| Crystal | Symmetry | System | Functional | Remark | Formation energy [eV per atom] | observed |
|---|---|---|---|---|---|---|
| MnRu₂Co | Imm2, orthorhombic | - | DFT (PBE) | - | 0.17 | - |
| InB4Sb5 | Cm | - | DFT (r2SCAN) | - | 0.36 | - |
| MnCoFe4O8 | F-43m | - | PBE+U | - | -1.74 | - |
| Sc2InAl2N5 | C2/c | - | DFT (PBE) | doubtful: it includes the strain energy of another functional's geometry | -1.25 | - |
| VTi₃Si₃Ge | Pm, monoclinic | - | DFT (LDA) | - | -0.70 | - |
| Cs2Al2SO3 | R-3m | - | SevenNet-0 (machine-learned potential) | - | -2.24 | - |
| ScYAl₂O₆ | I4̄2m, tetragonal | - | SevenNet-l3i5 (machine-learned potential) | - | -3.17 | - |
| Er₃Fe₇C₂ | P6₃/mmc, hexagonal | - | DFT (PBE) | - | -0.15 | - |
| CuCl2 | P-3m1 | - | MACE-MPA-0 (machine-learned potential) | doubtful: it includes the strain energy of another functional's geometry | -0.54 | CuCl2 (C2/m): formation enthalpy = -220 kJ/mol, or -0.76 eV/atom (298 K) |
| MnZnTi₂O₆ | R3, rhombohedral | - | DFT (PBE) | - | -2.41 | - |
| HfZr₃CN₃ | Amm2, orthorhombic | - | DFT (r2SCAN) | - | -1.76 | - |
| ordered ZnS₀.₅Se₀.₅ | P3m1, trigonal | P3m1 order with 25% unlike pairs | PET-OMat-S (machine-learned potential) | - | -0.75 | - |